* ordered W0.5Mo0.5Si2 (100) surface (C2/m), 11.8 Å film: GGA-PBE surface energy 2.41 J m-2
* monoclinic InGaO3 (100) surface, 12.7 Å film: GGA-PBEsol surface energy 0.51 J m-2
* ordered Hf0.5Ti0.5O2 (100) surface (Pmn2_1), 3.9 Å film: GGA-PBEsol surface energy 0.50 J m-2
* lautite (CuAsS), (010)-oriented surface, 5.7 Å film: GGA-PBE surface energy 0.37 J m-2
* In3NPAs (11-20) surface (P3m1), 7.9 Å film: DFT-LDA (remark: doubtful: it includes the strain energy of another functional's geometry) surface energy 0.52 J m-2
* delta-Pd2Al3 (0001) surface, 15.7 Å film: DFT-LDA (remark: doubtful: it includes the strain energy of another functional's geometry) surface energy 1.67 J m-2
* Cr3Fe4 (100) surface (C2/m), 12.4 Å film: MEAM (force field) surface energy 2.41 J m-2
* B2NP (11-20) surface (R3m), 10.1 Å film: PW91 (remark: doubtful: it includes the strain energy of another functional's geometry) surface energy 0.41 J m-2
* ScHfCu2 (110) surface (P4/mmm), 11.3 Å film: r2SCAN meta-GGA surface energy 1.65 J m-2
* rock-salt tantalum(IV) carbide (110) surface (Fm-3m), 9.4 Å film: PET-MAD-S 1.6 (machine-learned potential) surface energy 3.56 J m-2 [measured: TaC (phase not stated): mean surface energy 1.29 J/m² (1373 K)]
* TiAu4 (I4/m), (110) surface, 4.5 Å film: DFT-LDA surface energy 1.55 J m-2
* Zn2AsBr (11-20) surface (R3m), 8.1 Å film: PET-OMAD-S (machine-learned potential) surface energy 0.20 J m-2
* Mo6C5 (110) surface (C2/m), 8.8 Å film: GGA-PBEsol surface energy 2.13 J m-2
* MnP-type PdSn (010) surface, 4.0 Å film: PET-MAD-S 1.6 (machine-learned potential) surface energy 0.91 J m-2
* B2 WMo (Pm-3m), (110) surface, 8.9 Å film: r2SCAN meta-GGA surface energy 3.27 J m-2
* PtNiGeSi (110) surface (Pmm2), 9.5 Å film: PET-OMat-S (machine-learned potential) surface energy 0.54 J m-2
* Hg3O2Cl2 (P21/c), (001) surface, 12.8 Å film: PBE+D4 (remark: doubtful: it includes the strain energy of another functional's geometry) surface energy 0.51 J m-2
* Li5Mg (10-10) surface (P-62m), 13.7 Å film: MEAM (force field) (remark: doubtful) surface energy 0.38 J m-2
* Pb4SnSeTe4 (11-20) surface (R3m), 4.6 Å film: PET-OMAD-S (machine-learned potential) surface energy 0.24 J m-2
* ScGaMgO4 (R3m), (11-20) surface, 6.7 Å film: GGA-PBE surface energy 1.08 J m-2
* TiO2(B) (C2/m), (100) surface, 17.6 Å film: GGA-PBE surface energy 0.73 J m-2 [measured: TiO2 (rutile, P42/mnm): mean surface energy 2.2 J/m² (anhydrous surface)]
* hexagonal nickel monoselenide (10-10) surface (P6_3/mmc), 9.4 Å film: DFT-LDA surface energy 0.76 J m-2
* low cristobalite (silicon(IV) oxide), (001)-oriented surface, 7.0 Å film: MACE-MPA-0 (machine-learned potential) surface energy 1.91 J m-2 [measured: SiO2 (phase not stated): mean surface energy 0.287 J/m² (surface free energy in vacuo)]
* ordered In0.6Ga0.4P0.4As0.6 (11-20) surface (R3m), 8.3 Å film: r2SCAN meta-GGA surface energy 0.64 J m-2
* Pt2GeSi (Pmma), (100) surface, 7.5 Å film: DFT-LDA (remark: doubtful: it includes the strain energy of another functional's geometry) surface energy 1.14 J m-2
* WC-type tantalum(III) nitride (11-20) surface, 5.9 Å film: GGA-PBE (remark: doubtful: it includes the strain energy of another functional's geometry) surface energy 3.07 J m-2
* Ga2AlAs2Sb (11-20) surface (P3m1), 4.2 Å film: optB88-vdW (remark: doubtful: it includes the strain energy of another functional's geometry) surface energy 0.58 J m-2
* Al5P2As3 (I-4m2), (100) surface, 4.0 Å film: GGA-PBEsol surface energy 0.72 J m-2
* HfC (P63/mmc), (0001) surface, 4.6 Å film: GGA-PBE surface energy 1.56 J m-2 [measured: HfC (phase not stated): mean surface energy 1.825 J/m² (1773 K, multiphase equilibrium)]
* PtCrSb2 (10-10) surface (P-3m1), 14.3 Å film: GGA-PBEsol surface energy 0.83 J m-2
* KInS2 (11-20) surface (R-3m), 3.9 Å film: DFT-LDA (remark: doubtful: it includes the strain energy of another functional's geometry) surface energy 0.33 J m-2
* CsCl-type VMn (110) surface, 4.0 Å film: DFT-LDA (remark: doubtful) surface energy 3.43 J m-2